Density: calculated and measured

antifluorite Be2B (Fm-3m)
- measured: 1.89 g/cm³ (theoretical density)
- measured: 1.91 g/cm³ (X-ray)
- measured: 1.9 g/cm³ (X-ray density)
- calculated, DFT (r2SCAN): 2.01 g/cm³
- calculated, DFT (PBE): 2.01 g/cm³
- calculated, DFT (PBEsol): 2.03 g/cm³

CeAl (Cmcm)
- measured: 5.411 g/cm³ (rhombic, X-ray density)
- measured: 5.43 g/cm³ (AlCe type, from lattice constants)
- calculated, DFT (PBEsol): 6.231 g/cm³
- calculated, DFT (r2SCAN): 5.55 g/cm³

stibiocolumbite (NbSbO4)
- measured: 5.728 g/cm³ (stibiocolumbite, calculated from X-ray cell)
- measured: 5.68 g/cm³ (stibiocolumbite)
- calculated, DFT (r2SCAN): 5.66 g/cm³
- calculated, DFT (PBEsol): 5.74 g/cm³
- calculated, r²SCAN+rVV10: 5.77 g/cm³
- calculated, hybrid DFT (HSE06): 5.61 g/cm³
- calculated, r²SCANh: 5.7 g/cm³

brownmillerite Ca2Fe2O5
- measured: 4.02 g/cm³ (single crystal, X-ray density, X-ray diffraction)
- calculated, DFT (r2SCAN): 4.07 g/cm³
- calculated, r²SCAN+U: 4.03 g/cm³